Task: estimate the EAM (force field) result for Co10Ni3Pt3 [Imm2].
Answer: transverse speed of sound in a polycrystal 2.185 km/s and elastic Debye temperature 323.5 K

Q: What does r2SCAN+D4 give for bismuth on the sulfur site (Bi_{S}) in hexagonal KLiS [P6₃/mmc] (substituted fraction x = 1/8)?
A: The substitution energy is 4.08 eV.